Computed values

With BLYP+SOC, we obtain for a (10-10)-oriented surface of WCo4Al (space group #164) (film thickness 4.0 Å) a vacuum work function of 4.07 eV. With MACE-MPA-0 (machine-learned potential), we obtain for Pb substituting for Sn in L12 Pt3Sn (space group Pm-3m) (1 in 8) an energy of substitution of 1.22 eV. With DFT (PBEsol), we obtain for a thin (100)-oriented layer of TaWAu (about 8 Å thick, with platinum in place of the outermost gold) a density of electronic states g(E) within roughly 0.2 eV on either side of the Fermi level of 0.720 states/eV per atom. Calculations on a (11-20)-oriented surface of WRuNiSi3 (space group #160) (film thickness 5.8 Å) with DFT-LDA yield a vacuum work function of 4.92 eV. With r2SCAN meta-GGA, we obtain for Ta substituting for Nb in Nb2Mn3Ge (space group R-3m) (12.5% Ta) a density of electronic states g(E) within roughly 0.4 eV on either side of the Fermi level of 0.788 states/eV per atom, a spin polarisation near the Fermi level of 5.32 %, a total magnetization of the cell of 18.21 Bohr magnetons and a highest spin moment of any atom of 2.142 Bohr magnetons. Calculations on Sn4SbP2 (space group #166) with DFT (PBEsol) yield a volume of 24.5 A^3/atom. With optPBE-vdW, we obtain for a (010)-oriented surface of In3PSb2 (space group #8) (film thickness 6.7 Å) an electron affinity of 4.49 eV. Calculations on the (11-20) surface of Pb3Sn2Se5 (space group R-3m) (8.5 Å film) with DFT-LDA yield a calculated minimum direct band gap of 0.883 eV.